## AlZnIr2 in P4/mmm, tetragonal
rev-vdW-DF2 results
average volume per atom: 13.6 Å3/atom

## SrCa3Cu in Pm-3m
r²SCAN+rVV10 results
average volume per atom: 38.4 Å3/atom

## RhCoMnHf in F-43m, cubic
LDA results
average volume per atom: 13.8 Å3/atom

## TaCo2Al in P4/mmm
r2SCAN results
average volume per atom: 12.6 Å3/atom